wurtzite GaN in P63mc, Nb on Ga's site, charge 0, spin 1, about C3v symmetry, nucleus: N with 4 Ga at 1.94 to 1.96 Å, 5.07 Å from the atom with the most spin, mean of 3 alike by r²SCAN on HSE06 geometries (remark: in a test radical the isotropic part was over 25% off the all-electron value) => a_iso(¹⁴N) 1.46 MHz, dipolar hyperfine coupling T of ¹⁴N (A∥ = A_iso + 2T) 0.11 MHz
zincite (ZnO), Cu substituting for Zn complexed with a native Zn interstitial, charge-state-specific ground-state geometry by DFT-r2SCAN (remark: not checked against measurements) => lowest principal value of the elastic dipole tensor for q = +1, E_F = E_VBM (positive = expansive) 13.3 eV, intermediate principal double-force moment of the defect (elastic dipole, positive = expansive), charge +1, Fermi level at the top of the valence band 14.3 eV, elastic dipole tensor, max. principal value (q = +1, E_F at VBM, > 0 for expansion) 17.9 eV
pristine platinum (111) substrate, Si atom (in SiH2; bonded to 2 H, and to 2 Pt of the surface) of the adsorbed product of the step SiH2Cl* → SiH2* + Cl* (earlier: SiH2Cl2 dissociates at its bond to Cl), surface concentration Γ = 0.94 nm⁻² by PBEsol ΔSCF on r²SCAN+rVV10 geometries (remark: not checked against measurements; the program warned about the relaxation's electronic state; the product may have lower forms) => Si 2p3/2 CLS (reference: Si bonded to 2 H and 2 Cl in SiH2Cl2 gas, adsorbate-free surface WF added) -3.49 eV
cassiterite (SnO2), Ag substituting for Sn, charge -1, spin 1, about D2h symmetry, nucleus: Ag with 6 O at 2.12 to 2.14 Å, part of the defect and with the most spin by r²SCAN on HSE06 geometries (remark: transition-metal guests' couplings missed their lab check; the orbital term is left out, and may be large) => silver-107 anisotropic hyperfine interaction parameter b (with A∥ = a + 2b) 2.56 MHz
chlorine-passivated Si(100)-2×1 surface with a single Cl on every dimer atom, Si atom (in SiH2; bonded to 2 H, and to Cl and Si of the surface) of reacted SiH2 (turned into ClH2Si (with Cl from the slab, on Si)), surface concentration Γ = 0.85 nm⁻² by HSE06 ΔSCF on r²SCAN+rVV10 geometries (remark: not checked against measurements; other products may be lower) => E_B(Si 2p3/2) − E_B(Si 2p3/2 of Si bonded to 2 H in gas-phase SiH2) -2.06 eV
amorphous In-Ga-Zn-O (In:Ga:Zn = 2:3:1), O atom (bonded to 2 Ga and 1 Zn; 3.74 Å from the defect) at an O vacancy holding two H (charge +2; as one H on metal and a hydroxyl; the missing O was bonded to 1 In, 2 Ga and 1 Zn; nearest metals Ga at 1.8 Å, Ga at 2.3 Å, In at 2.4 Å, Zn at 2.8 Å and Ga at 3.4 Å) by DFT-r2SCAN (remark: not checked against measurements; a learned potential made the glass; without the cell's charged background, about 0.2 eV higher per unit of positive charge; with the core hole its sign may differ) => ΔE_B(O 1s, initial state) with respect to the pristine-film O average 0.31 eV, initial-state ΔBE(O 1s) vs. the same atom without the defect 0.46 eV
Mg migration along the Ti-terminated Rh(111)/TiN(111) coincidence interface, lattices matched 16:13 by surface cells, in-plane rotation 13.9°, TiN lattice strained to fit by -0.4% and -0.4% by RPBE (remark: the same calculation in r2SCAN missed its lab check; an idealized interface; metastable, as the host can rebuild around the defect) => Q ∥ [-101] (incl. any defect formation) 2.96 eV, Q ∥ [1-21] (incl. any defect formation) 2.96 eV, change in diffusion activation energy from bulk to boundary (direction of lowest activation energy) -0.35 eV, Q_gb − Q_v + E_seg (minimum over directions, E_seg < 0 for segregation) -0.50 eV
the gas-phase protolysis TiBr4 + PH3 → Ti(PH2)Br3 + HBr by r²SCAN-D4//ωB97X-D3(BJ) (remark: the same calculation in ωB97M-V missed its lab check on activation energies) => enthalpy barrier at 298 K with respect to the free reactants on the singlet potential energy surface 137.1 kJ mol⁻¹
amorphous SiO2 slab with an areal density of 4.1 OH per nm², etch step (*O)3Si(OH) + HF(g) + H2O(g) → (*O)2SiF(OH) + *OH + H2O(g) (HF breaking the Si-O back bond, with H2O as the proton's relay), initial Si site coordination: 4 O at 1.60/1.63/1.64/1.64 Å, A_cell = 1.45 nm² by transition-state theory on ωB97M-V//r²SCAN+rVV10 (remark: r2SCAN+rVV10 missed its lab check on barriers; a higher saddle may lie on the way; one patch of a glass that a learned potential made; one site of one small amorphous model; the products lie above the transition state; the surface is metastable, as it has a lower form) => log10(k/s⁻¹) from the adsorbed state at 25 °C -4.2, log10(k/s⁻¹) from the adsorbed state at 250 °C 3.0, log10(k/s⁻¹) from the adsorbed state at 600 °C 6.8
HCO adsorbed on Ir(100) by rev-vdW-DF2 => net charge of the adsorbed species by Bader analysis -0.58 e, adsorption-induced work function change at a coverage of one adsorbate per 1.19 nm² -0.18 eV, highest adsorbate normal-mode frequency (harmonic approximation) 2954 cm^-1
4H-SiC in P63mc, Si-on-C antisite complexed with vanadium substituting for Si, 4H polytype, charge 0, spin 1/2, on the quasi-cubic site of C and the quasi-cubic site of Si, about C1 symmetry, nucleus: Si with 3 Si at 2.18 to 2.19 Å and 1 V at 2.28 Å, part of the defect, 2.28 Å from the atom with the most spin by PBEsol on HSE06 geometries (remark: the isotropic part lacks core polarization) => Si-29 contact hyperfine constant 32.3 MHz, anisotropic ²⁹Si hyperfine constant b (A∥ = a + 2b) -0.09 MHz
clean nickel (111) surface, reaction Ti(NMe2)4 → Ti(NMe2)3* + NMe2* (dissociative adsorption), 0.83 nm² supercell by RPBE//r²SCAN+rVV10 (remark: not checked against measurements) => precursor-state adsorption energy before reaction (negative = bound) 1.39 eV, reaction energy from separated reactants to product 1.45 eV, energy change from the separated reactants to the product, at the best site located 1.22 eV
solid Fe(C11H11ClSi) (C11H11ClSi has SMILES C[Si](Cl)(c1ccc[cH-]1)c1ccc[cH-]1), molecular crystal, C1c1, 2 formula units per primitive cell by rev-vdW-DF2 (remark: this method missed its lab check on differences between like compounds; melting and decomposition are ignored; this method overstates metal-organics' vapor pressures, on average over tenfold; this functional's sublimation energies depend on the pseudopotentials) => decadic logarithm of the saturation pressure p_sat in Pa at 25 °C -1.5, decadic logarithm of the saturation pressure p_sat in Pa at 50 °C -0.2, decadic logarithm of the saturation pressure p_sat in Pa at 100 °C 1.8, decadic logarithm of the saturation pressure p_sat in Pa at 150 °C 3.4, temperature giving 1 Torr saturation vapor pressure over the solid 382 K
HfO2 in Pca21, Sc on Hf's site, charge 0, spin 1/2, about C1 symmetry, nucleus: Hf with 7 O at 2.03 to 2.24 Å, 2.24 Å from the atom with the most spin by DFT-HSE06 (remark: a lower, rearranged state exists; the electron may be partly the host's own; the isotropic part lacks core polarization) => isotropic component of the ¹⁷⁷Hf hyperfine tensor -15.4 MHz, dipolar ¹⁷⁷Hf hyperfine coupling constant T (A∥ = a_iso + 2T) 0.32 MHz
Ag diffusion along the coincidence interface of Cu(111) with N-terminated TiN(111), matched at 4:3 surface cells, rotated by 30°, TiN strained by -2.4% and -2.4% by RPBE (remark: the same calculation in r2SCAN missed its lab check; an idealized interface) => vacancy-mediated migration barrier of substitutional Ag on Cu sites along [-101], as an Ag–vacancy pair 0.59 eV, vacancy-mediated migration barrier of substitutional Ag on Cu sites along [1-21], as an Ag–vacancy pair 0.59 eV
gaseous OsI, name: osmium monoiodide by G0W0@ωB97X-D3(BJ)//ωB97X-D3(BJ) (remark: not checked against measurements) => vertical ionization energy from occupied level 1 (counted from the HOMO, degenerate levels as one) 7.5 eV, vertical ionization energy from occupied level 2 (counted from the HOMO, degenerate levels as one) 7.7 eV, vertical ionization energy from occupied level 3 (counted from the HOMO, degenerate levels as one) 8.5 eV, vertical ionization energy from occupied level 4 (counted from the HOMO, degenerate levels as one) 8.8 eV, vertical ionization energy from occupied level 5 (counted from the HOMO, degenerate levels as one) 9.4 eV, vertical ionization energy from occupied level 6 (counted from the HOMO, degenerate levels as one) 9.8 eV
H-Ge(110) surface with each top Ge atom singly terminated, etch step (*Ge)(*GeH)2GeBr + H2O(g) → (*Ge)(*GeH)GeBr(OH) + *GeH2 (H2O breaking the Ge-Ge chain bond), cell area 1.36 nm² by r²SCAN+rVV10 => Ge-O distance at the transition state (a bond that the reaction forms) 1.93 Å, Ge-H distance at the transition state (a bond that the reaction forms) 1.77 Å, scissile O–H bond length in the transition structure 1.18 Å, TS bond distance of the Ge–Ge bond cleaved in the reaction 3.56 Å, TS imaginary frequency (lower bound) 667 cm^-1
Ta4N3 in I4/mmm, H migration by the interstitial mechanism by r²SCAN+rVV10 on rescaled r²SCAN geometries (remark: not checked against measurements) => classical (001) in-plane migration barrier (no ZPE) 2.94 eV, diffusion barrier in the (001) plane with r2SCAN zero-point correction 3.04 eV
[Cu(C6H5O)(H2O)] in water, linear, singlet, ligand bound by 1 phenolic O; ligand, in any protonation state: phenolate by B3LYP-D4/C-PCM with no outer waters => harmonic frequency of the highest-energy normal mode 3798 cm^-1
5-atom iron cluster on the (110) surface of molybdenum, most stable configuration found, no reaction with the surface by r²SCAN+rVV10 (remark: this method missed its lab check) => E_b/n relative to isolated adatoms (positive = attractive) 0.31 eV, adatom detachment energy (one atom, final state an isolated adatom) 0.40 eV, E/atom above the bulk metal 0.35 eV, cohesive energy per atom of the adsorbed cluster, including its bonding to the surface, vs. free atoms (positive = bound) 4.54 eV, E_frag (3 + 2 atoms, fragments adsorbed) 0.56 eV
GaF3(01-12) carrying one additional GaF3 formula unit, reaction GaBr2* + F* → GaFBr2(g) at the added Ga atom (originally bonded to 6 F), 2.01 nm² supercell by rev-vdW-DF2//r²SCAN+rVV10 (remark: not checked against measurements; a state may be metastable) => energy required for desorption of the etch product 1.94 eV
isolated Zr adatom at the A step of stepped Cu(111) (square microfacet) by transition-state theory on RPBE with r²SCAN+rVV10's prefactor (remark: the same calculation in r2SCAN+rVV10 missed its lab check on barriers; the adatom is metastable, as it's lower once it enters or rearranges the surface) => k_hop,down per path (T = 25 °C) 0.00014 s⁻¹, k_hop,down per path (T = 100 °C) 0.24 s⁻¹, k_hop,down per path (T = 250 °C) 1100 s⁻¹, k_hop,down per path (T = 400 °C) 130000 s⁻¹
amorphous In-Ga-Zn oxide (In:Ga:Zn = 2:2:1), O atom (bonded to 1 In and 2 Ga; 2.81 Å from the defect) at interstitial H (charge -1; as a hydroxyl; nearest metals In at 2.6 Å, Ga at 2.7 Å, In at 2.8 Å, Ga at 2.8 Å and In at 2.8 Å) by DFT-r2SCAN (remark: such values missed their lab check; a learned potential made the glass; metals trap two of the electrons, and in HSE06 such forms are almost never as stable as charge +1; includes a lasting rearrangement of the glass) => ¹⁷O quadrupolar coupling constant C_Q 5.16 MHz, quadrupolar asymmetry 0.47
initially bare a-Al2O3 after replacement of 5.4 O/nm² with Cl (2 Cl per O replaced), removal of one surface atom as AlCl3(g), 1.11 nm² supercell by HSE06//r²SCAN+rVV10 (remark: not checked against measurements; a rebuilt layer, which a real surface needn't reach; an upper bound; one patch of a glass that a learned potential made) => ΔE_removal at the most favorable site found, with any ligands drawn from the surface 1.84 eV